freestanding (010)-oriented monoclinic HfO2 (P21/c) thin film with a thickness of 6 cation layers, 1 O replaced by 2 Cl apiece on each surface per 26 Å² cell / r2SCAN+rVV10 (remark: not checked against measurements) / tensile surface stress along the 5.09 Å in-plane lattice vector (compression negative) -1.87 N/m / in-plane surface stress normal to the 5.09 Å lattice vector (positive = tensile) -0.57 N/m / shear surface stress abs(f_12) (axis 1 along the 5.09 Å lattice vector) 0.24 N/m